NiFe2AsTe2 [P63/mmc] / r²SCAN / formation energy per atom -0.01 eV/atom
Os3As2S4 [P2_1/c, No. 14] / r²SCAN / formation energy per atom -0.38 eV/atom